First-principles data

| formula | case | functional | remark | mixing energy relative to isostructural Ga2SeS and Ga2TeS sheets [meV atom⁻¹] |
|---|---|---|---|---|
| Ga8TeSe3S4 | isolated sheet | SevenNet-l3i5 (machine-learned potential) | doubtful: the cell and its end members may not have kept one structure | -2.824 |
| Ga6TeSe2S3 | sheet | PET-OMAD-S (machine-learned potential) | doubtful: the cell and its end members may not have kept one structure | -2.759 |
| Ga4TeSeS2 | isolated sheet | GGA-PBEsol | - | 2.238 |
| Ga8Te3SeS4 | sheet | SevenNet-l3i5 (machine-learned potential) | doubtful: the cell and its end members may not have kept one structure | -1.175 |